Calculated properties

Crystal & Symmetry & Case & Functional & A$_{iso}$(¹³C) [MHz] & Axial component b of the carbon-13 hyperfine tensor (A∥ = a + 2b) [MHz] & Local spin population from Voronoi analysis [electrons] \\
\hline
4H-SiC & P63mc & vanadium (V, which isn't a vacancy) on Si's site next to interstitial F, 4H polytype, charge +1, spin 1/2, on the quasi-cubic site of Si, about C1 symmetry, nucleus: C with 4 Si at 1.96 to 1.98 Å and 1 V at 2.14 Å, 2.14 Å from the atom with the most spin & DD-PBE0 on HSE06 geometries & -5.64 & 4.01 & 0.037 \\